Calculated properties

Calculations on the gas-phase abstraction Co(tmeda)Cl2 + SiH3 → Co(tmeda)Cl + SiH3Cl (tmeda: tetramethylethylenediamine) with ωB97X-D3(BJ) yield a charge on Co in the first product from Hirshfeld population analysis of -0.02 e, a length of the new silicon–chlorine bond in the second reaction product of 2.05 Å, a second-product Mayer bond order for the newly created Si–Cl bond of 1.13 and a Hirshfeld charge at the Si center of the second product of 0.34 e.